[DFT (r2SCAN)] Pb2CdSnTe4 (Imm2, #44): total energy with respect to the P4mm configuration with 29% unlike-atom pairs = -1.351 meV atom⁻¹